{"formula": "methylated amorphous SiO2 (a model of SiOCH), with 2.8 Si-CH3 and 1.4 OH per nm²", "case": "reaction O-[C3H9Si]* + SiH2I2 → O-SiH2I* + [C3H9Si]I at a full inhibitor layer of (dimethylamino)trimethylsilane (bound by SiMe3(NMe2) + H* → SiC3H9* + C2H7N; 0.7 per nm²), 1.45 nm² cell", "xc": "HSE06-D3(BJ)//r2SCAN+rVV10", "remark": "not checked against measurements; one patch of a glass that a learned potential made; the slab may have a lower form", "ΔETS (vs. separated reactants) [eV]": 1.63, "activation barrier from the adsorbed state [eV]": 2.42, "energy change of reaction from isolated reactants to adsorbed products [eV]": -0.57, "net reaction energy with reactants and products at infinite separation [eV]": 0.03}